{"compound": "ordered In₀.₅Al₀.₅Au", "space_group": "P4/mmm, no. 123", "method": "MACE-MPA-0 (machine-learned potential)", "remark": "doubtful: it relaxed to a cell whose proportions differ from the given one's by over 8%", "volume [Å³ per atom]": 19}
{"compound": "LaInNa₂IBr₅", "space_group": "P1, no. 1", "method": "LDA", "volume [Å³ per atom]": 33}
{"compound": "2H-germanium", "system": "+2.4% biaxial strain in the (0001) plane, other dimensions held", "method": "Tersoff (force field)", "energy relative to the unstrained cell [meV/atom]": 15.04, "mean in-plane stress, positive in tension [GPa]": 4.204}
{"compound": "Ni3PdCd8", "space_group": "Pm-3m", "method": "r²SCAN", "density [g/cm³]": 8.312, "mean distance to the nearest neighbour [Å]": 2.664, "lattice constant a [Å]": 6.181, "mean distance from the Cd site to its 10 nearest neighbours [Å]": 2.925}
{"compound": "Zn₄CsP₂As", "space_group": "P4/mmm, no. 123", "method": "PBEsol", "volume [Å³ per atom]": 21}
{"compound": "Be3Hg2Se3Te2", "space_group": "Cm", "method": "PBEsol", "formation energy [eV per atom]": -0.4}
{"compound": "PbGe₃Si₂N₈", "space_group": "R3̄m, no. 166", "method": "PBEsol", "computed band gap [eV]": 0.7}
{"compound": "niobium(II) oxide", "space_group": "Pm3̄m, no. 221", "system": "+1% uniaxial strain along [111]", "method": "r²SCAN", "resistivity from phonons at 300 K (in the basal plane) [μΩ cm]": 18.75, "resistivity from phonons at 300 K (along c) [μΩ cm]": 19.21, "electron-phonon coupling constant λ": 0.526, "electrons' mean free path at 300 K [nm]": 8.027, "lab value": "unstrained NbO (NaCl type, Pm-3m): resistivity = 13 μΩ cm (300 K)"}
{"compound": "ordered PbGe₀.₅Sn₀.₅", "space_group": "P3m1, no. 156", "method": "PBEsol", "volume [Å³ per atom]": 35}
{"compound": "Al₆Os₃Ti₂Hf", "space_group": "Imm2, no. 44", "method": "HSE06", "formation energy [eV per atom]": -0.6}
{"compound": "AlLaPAs", "space_group": "Cm, no. 8", "method": "HISS+SOC", "computed band gap [eV]": 0.8}
{"compound": "Ca2AuCuP2", "space_group": "P-6m2", "system": "+0.5% biaxial strain in the (10-10) plane", "method": "SevenNet-0 (machine-learned potential)", "volume [Å³ per atom]": 20}
{"compound": "rhombohedral beta-CuCNS", "method": "r²SCAN", "static dielectric constant": 5}
{"compound": "CdBe4S2Se3", "space_group": "Imm2", "system": "-1.5% uniaxial strain along [010]", "method": "CAM-B3LYP", "computed band gap [eV]": 5.9}
{"compound": "Se₂I₂BrCl", "space_group": "P1, no. 1", "method": "LDA", "computed band gap [eV]": 0.6}
{"compound": "Pt₂PbSrBa₂O₆", "space_group": "Cm, no. 8", "system": "+1.6% biaxial strain in the (010) plane, other dimensions held", "method": "PBEsol", "remark": "without LO-TO splitting", "highest zone-center phonon [cm⁻¹]": 597}
{"compound": "PdPt₃", "space_group": "Cmmm, no. 65", "system": "on the lattice of Pt3Cu", "method": "rSCAN", "density of states within about 0.2 eV of the Fermi level [states/eV per atom]": 1.683, "mean Fermi velocity [10⁵ m/s]": 3.468}
{"compound": "TiLi₂K₂Te₄", "space_group": "C222, no. 21", "method": "HSE06", "computed band gap [eV]": 1.8}
{"compound": "In₂TiZr₃C₂", "space_group": "P3m1, no. 156", "method": "PET-MAD-S 1.6 (machine-learned potential)", "remark": "without LO-TO splitting", "highest zone-center phonon [cm⁻¹]": 558}
{"compound": "AlCu₂Ti", "space_group": "Fm3̄m, no. 225", "system": "-1.5% uniaxial strain along [110]", "method": "HSE06", "density of states within about 0.2 eV of the Fermi level [states/eV per atom]": 0.330, "mean Fermi velocity [10⁵ m/s]": 6.498, "energy relative to the unstrained cell [meV/atom]": 1.466, "uniaxial stress, positive in tension [GPa]": -2.228}
{"compound": "ordered Cd₀.₂₅Zn₀.₇₅O", "space_group": "P4̄m2, no. 115", "system": "-0.5% uniaxial strain along [001]", "method": "HSE06", "mean transverse strain [%]": 0.225}
{"compound": "TaLaC₂", "space_group": "R3̄m, no. 166", "method": "PBEsol", "lowest optical phonon at the zone centre (negative if imaginary) [cm⁻¹]": 111.7, "resistivity from phonons at 300 K (in the basal plane) [μΩ cm]": 45.37, "resistivity from phonons at 300 K (along c) [μΩ cm]": 35.01, "electron-phonon coupling constant λ": 0.349, "electrons' mean free path at 300 K [nm]": 6.572}
{"compound": "SnPbTeSe", "space_group": "P2₁/m, no. 11", "system": "+1.2% shear strain between [100] and [010]", "method": "HISS+SOC", "computed band gap [eV]": 0.6}
{"compound": "ZrAlSe", "space_group": "P4/nmm", "method": "optPBE-vdW", "formation energy [eV per atom]": -0.9}